Within r2SCAN+rVV10, triclinic RbTcHCl6 (P1) is found to have an electron mass (along [10−1]) of 7.4 m_e and an electron mass (at 11° from [111]) of 40 m_e.